{"formula": "Ru₄GeSi", "sg": "P4/mmm", "xc": "rev-vdW-DF2", "E_form [eV/atom]": 0.1}